HF* on F-precovered Rh(111), 13.9 F nm⁻², periodic surface cell of 1.01 square nanometres by rev-vdW-DF2 (remark: an adsorbed state may be short-lived) → F-H bond length within the adsorbate 0.97 Å
HF* on Si-terminated TiSi₂(021) (C49 phase, cell with a < c < b) by rev-vdW-DF2 → F-H bond length within the adsorbate 0.96 Å
HF adsorbed on Ir(211) precovered with 14.6 F per nm², 1.09 nm² cell by rev-vdW-DF2 (remark: an adsorbed state may be short-lived; the layer has a lower arrangement that the search missed) → F-H bond length within the adsorbate 0.94 Å